{"formula": "Me-amd adsorbed on Ru(10-15) precovered with 11.8 O per nm²", "case": "1.35 nm² cell, Me-amd: N,N'-dimethylacetamidinate", "xc": "r2SCAN+rVV10//rev-vdW-DF2", "remark": "the same calculation in rev-vdW-DF2 missed its lab check on clean surfaces; the search may have missed a lower arrangement of the layer", "E_f [CH4(g)/NH3(g)/H2(g) reference] [eV]": 2.88, "ΔE_ads relative to the clean surface (positive = weaker adsorption) [eV]": 0.65}